Compound & Symmetry & Case & Method & Remark & Result \\
\hline
strontium aluminum niobium oxide SrAlNbO$_5$ & C2/c, #15 & $\mathrm{Ta_{Nb}}$, 1 in 4 & TM & doubtful: it includes the strain energy of another functional's geometry & ΔE$_{sub}$ -0.63 eV \\
zinc-blende AlP & F$\bar{4}$3m, #216 & $\mathrm{Te_{Al}}$, 6.25% Te & DFT-PBEsol & doubtful & cell spin magnetic moment 0.322 Bohr magnetons; max. atomic spin moment m$_s$ 0.038 Bohr magnetons \\